Computed values

With r²SCAN+rVV10 + spin-orbit coupling, we obtain for the Te_S/V_S complex (vacancy on the opposite side of the layer) in free-standing monolayer 2H-WS2 (remark: such values missed their lab check) a (-/0) level relative to the valence band maximum of 1.59 eV, a (-/0) level's depth below the conduction band minimum of 0.13 eV and a defect level ε(0/-1) with respect to the vacuum level of -4.14 eV.
With G0W0@r²SCAN + r²SCAN relaxation energies, we obtain for K on Ga's site in Ga3AlP4 (P-43m) (an ordered alloy) (remark: not converged with the cell's size; not checked against measurements) a (2-/-) level relative to the valence band maximum of 1.38 eV.
With DD-r²SCAN, we obtain for aluminum incorporated on the titanium sublattice in rutile TiO2 (net spin 1 μB at charge 0 and 0 μB at charge -1) (remark: depends on the cell's size; the host itself traps this carrier about as well) a (-/0) level relative to the valence band maximum of 0.42 eV and a (-/0) level's depth below the conduction band minimum of 3.05 eV.
Calculations on rhodium incorporated on the boron sublattice in cubic BAs (F-43m, No. 216) with G0W0@r²SCAN + r²SCAN relaxation energies (remark: less sure for a partly filled d or f shell; may be too deep; not converged with the cell's size; not checked against measurements) yield a (-/0) level relative to the valence band maximum of 1.56 eV.
With DD-RSH-CAM, we obtain for tungsten incorporated on the tin sublattice in ordered inverse spinel Zn2SnO4 (P4122, No. 91) (remark: spin-orbit coupling matters here, and is left out; less sure for a partly filled d or f shell; the host's gap may be too wide) a (+/2+) level relative to the valence band maximum of 3.58 eV and a (+/2+) level's depth below the conduction band minimum of 1.20 eV.
With r²SCAN with HSE06 band edges + a polaron self-interaction correction, we obtain for strontium incorporated on the hafnium sublattice in HfZrO4 (Cmmm, No. 65) (remark: the host's gap may be too narrow) a (2-/-) level relative to the valence band maximum of 0.85 eV and a (2-/-) level's depth below the conduction band minimum of 4.44 eV.
With HSE06 on r²SCAN geometries, we obtain for an extra Ru atom in amorphous TiSi2O6 (mean over cells' lowest sites) (remark: not checked against measurements; a learned potential made the glass; an electronic state is unsure) a (-/0) level relative to the valence band maximum of 4.60 eV.
With r2SCAN, we obtain for a defect pair of tin incorporated on the silicon sublattice and a missing oxygen atom in α-quartz SiO2 (in its lowest form at each charge) (remark: not checked against measurements) a (-/0) level relative to the valence band maximum of 5.45 eV, a pressure coefficient of ε(0/-1) − E_V of 51 meV/GPa and a pressure coefficient of the (0/-1) transition level relative to the conduction band, as depth below the CBM of 42 meV/GPa.
Calculations on carbon incorporated on the aluminum sublattice in InAl3P4 (P-43m, No. 215) (an ordered alloy) with HSE06 (remark: a charge may not be stable; the host's gap may be too narrow; this method missed its lab check) yield a (0/+) level relative to the valence band maximum of 1.60 eV, a (0/+) level's depth below the conduction band minimum of 0.80 eV, a (-/0) level relative to the valence band maximum of 1.77 eV and a (-/0) level's depth below the conduction band minimum of 0.63 eV.
With HSE06, we obtain for Ag on Si's site in Si2CN4 (Aea2) (remark: less sure for a partly filled d or f shell; the host's gap may be too narrow) a (+/2+) level relative to the valence band maximum of 0.72 eV, a (+/2+) level's depth below the conduction band minimum of 5.06 eV, a (-/+) level relative to the valence band maximum of 1.85 eV, a (-/+) level's depth below the conduction band minimum of 3.94 eV, a (2-/-) level relative to the valence band maximum of 2.14 eV and a (2-/-) level's depth below the conduction band minimum of 3.64 eV.
Calculations on interstitial P in Al4Sb3As (P-43m) (an ordered alloy) with r²SCAN+rVV10 with HSE06 band edges (remark: a lower state may be missing; the guest may have taken a host atom's site; spin-orbit coupling matters here, and is left out; a charge may not be stable) yield a (+/3+) level relative to the valence band maximum of 0.29 eV and a (+/3+) level's depth below the conduction band minimum of 1.13 eV.
Calculations on Ce on Ta's site in Aurivillius-phase SrBi2Ta2O9 (Cmc21) with DD-RSH-CAM (remark: less sure for a partly filled d or f shell; not checked against measurements) yield a (-/+) level relative to the valence band maximum of 1.55 eV and a (-/+) level's depth below the conduction band minimum of 2.89 eV.